DFT results

We ran PET-OMAD-S (machine-learned potential) on Ga incorporated on the Al sublattice in Al₂Cu (P3̄m1, no. 164) (under +2% of biaxial strain in the (0001) plane ({111} on the underlying cubic axes), 1 in 18) and found that its substitutional energy is 0.08 eV.
When Al substituting for Si (site 1 of 2) in HfZrSi2O8 (I-4m2) (1 in 6) is calculated with SCAN (remark: doubtful: it includes the strain energy of another functional's geometry), the substitutional energy is 2.88 eV.